Calculated properties

## GeSi3 (P-4m2), B on Ge's site, an ordered alloy
DFT-HSE06 results
closest boron–silicon distance, charge state -1: 2.08 angstrom
displacement of B from the lattice site in charge state -1: 0.01 angstrom